BaNi2AsP [I4mm, no. 107] was studied in PBEsol, where its density equals 6.421 g/cm³, its mean distance to the nearest neighbour equals 2.472 Å, its lattice constant a equals 3.961 Å, its lattice constant c equals 11.89 Å and its mean distance from the P site to its 4 nearest neighbours equals 2.224 Å.

Pd3Li [Pm-3m, no. 221] was studied in PBE, where its elastic constant C44 equals 61.21 GPa, its Poisson's ratio (Hill average) equals 0.348, its longitudinal speed of sound in a polycrystal equals 4.366 km/s, its transverse speed of sound in a polycrystal equals 2.106 km/s and its elastic Debye temperature equals 288.4 K.

Within PBEsol, half-Heusler HfNiSi (under biaxial strain of -2.25% in the (001) plane) is found to have an energy relative to the unstrained cell of 17.32 meV/atom and a mean in-plane stress, positive in tension of -7.713 GPa.

Within PBEsol, Nd2HgGeO6 [P4/mmm] is found to have a calculated band gap of 0.00 eV.

Within LDA, an ultrathin sheet of Zr2As2ClBr (remark: doubtful) is found to have an electron affinity of 3.97 eV.

ThBi2 [P4/nmm, no. 129] (under 1 GPa pressure) was studied in PET-OMat-S (machine-learned potential) (remark: without LO-TO splitting), where its highest zone-center phonon frequency equals 112 cm-1.

Mn6In2CN [P4/mmm] (-1.5% biaxial strain in the (001) plane) was studied in PET-OMat-S (machine-learned potential), where its energy relative to the unstrained cell equals 2.690 meV/atom and its mean in-plane stress, positive in tension equals -2.712 GPa.

KBr [F-43m, no. 216] was studied in WC (remark: doubtful: it includes the strain energy of another functional's geometry), where its energy relative to the rocksalt structure equals 116.0 meV/atom.

Mg2SeTe [R3m, no. 160] was studied in r2SCAN, where its shear modulus (Hill average) equals 15.50 GPa, its Young's modulus (Hill average) equals 41.45 GPa, its elastic constant C11 equals 67.44 GPa, its elastic constant C12 equals 31.25 GPa and its elastic constant C13 equals 27.50 GPa.

Within PBEsol, Ga5P4As [R3m] (+0.8% uniaxial strain along [1-100]) is found to have a volume of 20.7 Å³/atom.

A sheet of InS was studied in PBEsol, where its ionization energy equals 6.40 eV.

rock-salt RbCl [Fm-3m] was studied in PBE+SOC, where its calculated band gap equals 5.01 eV. Experimentally, RbCl (Fm-3m) has a band gap of 8.5 eV (NaCl structure).

Within LDA, InGa3Se2S2 [P3m1] (at 1.5 GPa) is found to have a calculated smallest direct gap of 0.803 eV.

Within r2SCAN, cubic perovskite BaNbO3 (remark: doubtful: two programs disagree under PBEsol) is found to have a bulk modulus of 185 GPa.

SnSi3O8 [C2, no. 5] (under 10 GPa pressure) was studied in PBEsol, where its calculated band gap equals 3.08 eV.

Within PBEsol, LuSi2NbO8 [I-4m2] is found to have a calculated band gap of 2.84 eV.